| Compound | Case | Theory | Remark | Result |
|---|---|---|---|---|
| Si(100)-(2×1) slab, one OH plus one H per dimer, every OH on the same row side | etch step (*Si)2(*SiH)Si(OH) + HCl(g) → (*Si)(*SiH)SiCl(OH) + *SiH (HCl breaking the Si-Si back bond), 1.18 nm² cell | rev-vdW-DF2//r2SCAN+rVV10 | not checked against measurements | binding energy of the reactant on the surface before reaction (negative if bound) -0.52 eV; reaction energy relative to the separated reactants -0.43 eV; E_rxn at the lowest-energy site found, separated reactants → product -0.53 eV |
| α-cristobalite SiO₂(101) with a single-silanol density of 4.9 × 10^14 cm⁻² | etch step (*NH)2(*O)SiF + CH3F(g) → (*NH)(*O)SiF2 + *NH(CH3) (CH3F breaking the Si-N back bond; NH in place of two of the site's O neighbours), 1.63 nm² cell | HSE06-D3(BJ)//r2SCAN+rVV10 | not checked against measurements | binding energy of the reactant on the surface before reaction (negative if bound) -0.47 eV; reaction energy relative to the separated reactants 0.20 eV; E_rxn at the lowest-energy site found, separated reactants → product -0.39 eV |
| Si0.5Ge0.5(100)-(2×1), with one Cl on each dimer atom | etch step (*Si)SiCl3 + HCl(g) → *SiH + SiCl4(g) (HCl breaking the last Si-Si back bond; once the site has reacted with 2 Cl2), 1.22 nm² cell | RPBE//r2SCAN+rVV10 | not checked against measurements; includes the strain of a crowded layer; one random arrangement of the alloy | binding energy of the reactant on the surface before reaction (negative if bound) 0.05 eV |